[r²SCAN] HfNbSn (I4/mmm), (100) surface, 4.0 Å film: mean NN distance = 2.830 Å, distance between the top and bottom atomic planes of the slab = 2.864 Å, shortest interatomic distance = 2.716 Å
[GGA-PBEsol] CoNiTe4 (010) (No. 12), 7.7 Å film: mean NN distance = 2.449 Å, distance between the top and bottom atomic planes of the slab = 5.842 Å, shortest interatomic distance = 2.404 Å
[r²SCAN] Hf2PdCu2 (101) (No. 127), 12.3 Å film: mean NN distance = 2.538 Å, distance between the top and bottom atomic planes of the slab = 11.64 Å, shortest interatomic distance = 2.356 Å
[HSE] RbNa4I5 (010) (No. 12), 4.6 Å film: mean NN distance = 3.056 Å, distance between the top and bottom atomic planes of the slab = 3.596 Å, shortest interatomic distance = 2.984 Å
[GGA-PBEsol] TbIr2Ge2 (100) (No. 129), 6.3 Å film: mean NN distance = 2.536 Å, distance between the top and bottom atomic planes of the slab = 4.508 Å, shortest interatomic distance = 2.396 Å
[r²SCAN] TaNb3O8 (001) (No. 71), 7.0 Å film: mean NN distance = 1.938 Å
[GGA-PBEsol] Ti4NbGa3 (101) (No. 140), 11.2 Å film: mean NN distance = 2.611 Å, distance between the top and bottom atomic planes of the slab = 9.907 Å, shortest interatomic distance = 2.483 Å
[HSE] Li2TlAsS4 (100) (No. 121), 6.6 Å film: mean NN distance = 2.358 Å, distance between the top and bottom atomic planes of the slab = 5.833 Å, shortest interatomic distance = 2.137 Å